Compound; System; Method; Remark; Energy of the initial state with respect to a lone neutral passivated site and a free HF molecule [eV]; E(TS) w.r.t. isolated passivated site (q = 0) + gas-phase HF [eV]; FS energy vs. lone neutral passivated center and HF(g) [eV]; Reaction energy from isolated reactants to isolated products [eV]
Ge-centred dangling bond with Si₂Ge back-bonds near the SiO2/Si0.25Ge0.75(001) interface with Si0.25Ge0.75 at its own relaxed lattice constant; 0.9 Å into the Si0.25Ge0.75 from interface 1, total charge 0, reaction: Ge-H + HF → Ge-F + H2; RPBE; "one path at one site in one model; an end point may not be fully relaxed; not checked against measurements"; 0.15; 1.84; 0.96; -0.24